crystal	space group	theory	mass density [g/cm3]	atomisation energy per atom [eV per atom]
Al1 Ca1 Lu1 O4	C2, monoclinic	r²SCAN	6.56	6.52